DFT results

Formula  System  Method  Remark  Result
gas-phase reaction Ti(iBu)(NMe2)3 → TiH(NMe2)3 + Me2C=CH2  -  CCSD(T)//PBE0-D3(BJ)  not checked against measurements  ΔH(298 K) of reaction 105.8 kJ/mol
gas-phase reaction Al(CH3CH(CH2)CH3)I2 → Al(CH3CHCH2)I2 + CH3  -  CCSD(T)//PBE0-D3(BJ)  not checked against measurements  enthalpy change for the reaction at 298 K 327.6 kJ/mol
the gas-phase silylation YCl3 + Si2H6 → Y(SiH3)Cl2 + SiH3Cl  -  r²SCAN-D4//ωB97X-D3(BJ)  not checked against measurements  molar reaction enthalpy Δ$_{r}$H at T = 298 K 146.4 kJ/mol
gas-phase oxidative addition Ir(acac)(cod) + H2O → IrH(acac)(cod)(OH)  acac: acetylacetonate, cod: 1,5-cyclooctadiene  ωB97M-V//ωB97X-D3(BJ)  this method missed its lab check on transition metals' reaction enthalpies  molar reaction enthalpy Δ$_{r}$H at T = 298 K 37.7 kJ/mol; reaction free energy ΔG at 100 °C and 1 bar 94.7 kJ/mol; reaction free energy ΔG at 200 °C and 1 bar 110.0 kJ/mol; reaction free energy ΔG at 300 °C and 1 bar 125.2 kJ/mol; reaction free energy ΔG at 400 °C and 1 bar 140.1 kJ/mol